Computed values

According to PET-OMat-S (machine-learned potential), Rb₂BaSn₂Se₄ (space group #12) (remark: without LO-TO splitting) has a highest optical phonon frequency at Γ of 190 cm-1.
At the PET-OMat-S (machine-learned potential) level, ordered TiCuGe₀.₅Si₀.₅Sb (space group #115) (remark: without LO-TO splitting) shows a highest optical phonon frequency at Γ of 282 cm-1.
At the SevenNet-l3i5 (machine-learned potential) level, Sr₃WO₆ (space group #12) (remark: without LO-TO splitting) shows a highest optical phonon frequency at Γ of 770 cm-1.
At the PET-MAD-S 1.6 (machine-learned potential) level, Pb₃Zn₂S₂Te₃ (space group #44) (remark: without LO-TO splitting) shows a highest optical phonon frequency at Γ of 242 cm-1.
At the DFT (PBEsol) level, Y3CuS6 (space group P-1) (remark: without LO-TO splitting) shows a highest optical phonon frequency at Γ of 361 cm-1.
According to rVV10, SiSb₄Se₇ (space group #164) (remark: without LO-TO splitting) has a highest optical phonon frequency at Γ of 235 cm-1.
According to rVV10, C₂₀H₂₈I₂O₄ (space group #14) (remark: without LO-TO splitting) has a highest optical phonon frequency at Γ of 3120 cm-1.
According to LC-ωPBE, Li₂PbCrO₄ (space group #121) (remark: without LO-TO splitting) has a highest optical phonon frequency at Γ of 772 cm-1.